## ordered MoS0.75SeTe0.25 (space group Pm, #6), under uniaxial strain of +0.5% in the [010] direction
PET-OMAD-S+D3(BJ) (machine-learned potential) results
mean atomic volume: 18.3 Å³ per atom